Simulation summary

## ordered Sn$_{0.25}$Si$_{0.75}$Se$_2$ in Pmmm
BLYP results
remark: doubtful: it includes the strain energy of another functional's geometry
heat of formation: 0.05 eV per atom

## In3Au in Fm-3m
DFT (LDA) results
heat of formation: 0.01 eV per atom

## ordered SnS$_{1.25}$Se$_{0.75}$ in Pm, Pm ordered phase, 33% dissimilar pairs
MACE-MPA-0+D3(BJ) (machine-learned potential) results
heat of formation: -0.49 eV per atom

## InTe in R3m
r2SCAN+D3(BJ) results
remark: doubtful: it includes the strain energy of another functional's geometry
heat of formation: -0.45 eV per atom
experiment: InTe (I4/mcm): formation enthalpy -17.2 kcal/mol, or -0.373 eV/atom (298 K)

## HfSi2O6 in C2
DFT-PBE results
heat of formation: -2.96 eV per atom

## Ge5S2Se3 in Immm
MACE-MPA-0 (machine-learned potential) results
heat of formation: -0.21 eV per atom

## O$_9$Pb$_3$TiZr$_2$ in Pm
DFT-PBE results
remark: doubtful: it includes the strain energy of another functional's geometry
heat of formation: -2.40 eV per atom

## C$_3$Si$_2$Ta$_3$Ti$_2$ in R3m
PET-OMAD-S (machine-learned potential) results
heat of formation: -0.69 eV per atom

## Br$_2$GeLa$_2$ in R-3m
MACE-MPA-0+D3(BJ) (machine-learned potential) results
heat of formation: -1.68 eV per atom

## ordered Hf$_{0.8}$Zr$_{0.2}$N in Immm
DFT-PBE results
heat of formation: -1.70 eV per atom

## BaHfO$_6$PbZr in I-4
MACE-MPA-0+D3(BJ) (machine-learned potential) results
heat of formation: -3.13 eV per atom

## CuInSe$_2$ in I4$_1$/amd
DFT-PBEsol results
heat of formation: -0.25 eV per atom
experiment: CuInSe2 (I-42d): formation enthalpy -200 kJ/mol, or -0.52 eV/atom

## ordered CuTe$_{0.5}$Se$_{0.5}$ in P-6m2
MACE-MPA-0 (machine-learned potential) results
heat of formation: -0.06 eV per atom

## Hf$_2$O$_6$PbSr in P4/mmm
DFT-r2SCAN results
remark: doubtful
heat of formation: -3.27 eV per atom

## ordered MoS$_{1.5}$Se$_{0.5}$ in P3m1
optB88-vdW results
heat of formation: -0.96 eV per atom

## PbS$_3$SeSn$_3$ in Immm
SevenNet-l3i5 (machine-learned potential) results
heat of formation: -0.44 eV per atom

## CNbTa in P3m1
PET-OMAD-S (machine-learned potential) results
heat of formation: -0.60 eV per atom

## K2PtCl4 in P4/mmm
DFT-PBEsol results
heat of formation: -1.39 eV per atom
experiment: formation enthalpy -254.7 kcal/mol (298 K)

## In2GaAlSe6 in P-6m2, No. 187
SCAN results
remark: doubtful: it includes the strain energy of another functional's geometry
heat of formation: -0.55 eV per atom

## B$_3$N$_4$Sc in P-6m2
PET-OMat-S (machine-learned potential) results
remark: doubtful: it includes the strain energy of another functional's geometry
heat of formation: 0.15 eV per atom

## TaW2Ge3Si3 in I4mm
PET-OMat-S (machine-learned potential) results
heat of formation: -0.16 eV per atom

## SiSn in Fm-3m
DFT-PBEsol results
heat of formation: 0.26 eV per atom

## ScTaGa2 in Pmm2
DFT-PBEsol results
heat of formation: -0.23 eV per atom

## NbW in R-3m
rSCAN results
remark: doubtful: it includes the strain energy of another functional's geometry
heat of formation: 0.44 eV per atom